r2SCAN+U+rVV10 gives TiAtCl₂ (#38) an atomic volume of 31.7 A^3/atom.

r2SCAN gives Ru₂CsO₈ (#166) a formation energy from the elements of -0.98 eV/atom.

r2SCAN predicts that Ir₆FeV (#123) has a formation energy from the elements of -0.32 eV/atom.

r2SCAN+rVV10 shifted to the HSE06 gap gives MgCe₂Rb₂S₆ (#12) a refractive index at 589 nm normal to the ab plane of 2.20, a b-axis refractive index at 589 nm of 2.58 and a na(589 nm) of 2.59.